{"compound": "NbP (001)/GaAs (110) stack", "method": "r2SCAN+rVV10", "remark": "this method failed a lab check: work of separation", "work of separation [J/m^2]": 1.29}
{"compound": "I-43d Bi4Ge3O12(100) on Fm-3m Rb2TeCl6(100)", "method": "r2SCAN+rVV10", "work of separation [J/m^2]": 0.32}
{"compound": "I-42d CuInS2(110) on Pnma YF3(010)", "method": "r2SCAN+rVV10", "work of separation [J/m^2]": 0.41, "interfacial dipole energy [eV]": 0.54}
{"compound": "hexagonal ZnS (0001)A [4H polytype]/CeO2 (111) stack", "method": "r2SCAN+rVV10", "work of separation [J/m^2]": 1.16, "minimum atom–atom distance between film and substrate [Å]": 2.02, "interfacial dipole energy [eV]": 0.74}
{"compound": "In(101) on SiO2(001) (α-cristobalite structure)", "expt.": "In on SiO2: work of adhesion 0.208 J/m² (429 K, liquid metal, in ultrahigh vacuum, sessile drop)", "method": "r2SCAN+rVV10", "remark": "this method failed a lab check: a work of adhesion's change between two substrates", "work of separation [J/m^2]": 0.17, "adhesion work (no more than twice the surface energy of the metal) [J/m^2]": 0.17, "angle of contact [°]": 132}
{"compound": "Cu (111)/Si3N4 (10−10) (α-silicon nitride type) interface", "method": "r2SCAN+rVV10", "remark": "this method failed its lab check", "work of separation [J/m^2]": 1.70, "adhesion work (no more than twice the surface energy of the metal) [J/m^2]": 1.70, "angle of contact [°]": 95}
{"compound": "Fm-3m CrN(100) on R-3m Cs2O(10-14)", "method": "r2SCAN+rVV10", "work of separation [J/m^2]": 0.96}
{"compound": "InPO4 (011)/WO3 (001) stack", "method": "r2SCAN+rVV10", "work of separation [J/m^2]": 0.66}
{"compound": "P63/m Nb3S4(10-10) on I4mm Pb2ZrTiO6(100) [perovskite (110)]", "method": "r2SCAN+rVV10", "remark": "this method failed a lab check: work of separation", "work of separation [J/m^2]": 1.23}
{"compound": "Pa-3 PdSb2(111) on R-3c FeBO3(0001)", "method": "r2SCAN+rVV10", "remark": "this method failed a lab check: work of separation", "work of separation [J/m^2]": 0.55}
{"compound": "Lu2WO6 (001)/AlSb (110) stack", "method": "r2SCAN+rVV10", "work of separation [J/m^2]": 1.00}
{"compound": "TaAs (001)/SnO (001) stack", "method": "r2SCAN+rVV10", "remark": "this method failed a lab check: work of separation", "work of separation [J/m^2]": 0.34}
{"compound": "NbP (001)/SrTiO3 (110) stack", "method": "r2SCAN+rVV10", "remark": "this method failed a lab check: work of separation", "work of separation [J/m^2]": 1.06}
{"compound": "trigonal SiO2 (10-10)/cubic HfO2 (110) stack", "method": "r2SCAN+rVV10", "work of separation [J/m^2]": 2.75}
{"compound": "P3221 SiO2(01-11) on C2/m MgV2O6(001)", "method": "r2SCAN+rVV10", "work of separation [J/m^2]": 1.30, "interfacial dipole energy [eV]": 0.93}
{"compound": "C2/m Ni3Sn4(100) on P42/mnm TaO2(100)", "method": "r2SCAN+rVV10", "remark": "the work of separation and contact potential missed their lab checks", "work of separation [J/m^2]": 1.10, "ΔΦ (Ni3Sn4 relative to TaO2) [eV]": -0.13}